Simulation summary

Calculations on the Be-vacancy pair (Be$_{\mathrm{B}}$–V$_{\mathrm{N}}$) in hexagonal BN (at the measured lattice, charge +1, spin 1/2, about Cs symmetry, nucleus: B with 2 N at 1.38 Å, with the most spin, mean of 2 alike) with r2SCAN on HSE06 geometries (remark: this charge is never the stable one) yield a quadrupole coupling eQVzz/h of ¹¹B of -4.59 MHz and a net spin on the atom (in its Voronoi cell) of 0.358 electrons.